[r2SCAN+SOC] tetragonal Al2PtHf2 (P4/mbm), Zn_Al, site fraction 1/16: electronic density of states near the Fermi level (within about 0.4 eV) = 0.376 states/eV per atom
[HSE06] PdAg8 (I4/mmm), neutral Ag vacancy (next to 11 Ag and 1 Pd), 27-atom cell: electronic density of states near the Fermi level (within about 0.4 eV) = 0.201 states/eV per atom
[r²SCAN] monoclinic Au3PdW (Cm): density ρ = 17.81 g/cc, mean NN distance = 2.765 Å, a-axis length = 9.073 Å, unit-cell parameter b = 3.939 Å, unit-cell edge length c = 6.422 Å, conventional unit cell angle β = 134.3 degrees
[r²SCAN] trigonal Ni2IrSb6 (P-31m): mean atomic volume = 21.6 Å3/atom